First-principles data

| Formula | Space group | Case | Functional | Highest spin magnetic moment among all atomic sites [Bohr magnetons] |
|---|---|---|---|---|
| VTiHfSe6 | Cm | -3% uniaxial strain along [010] | HSE06+D3(BJ) | 1.723 |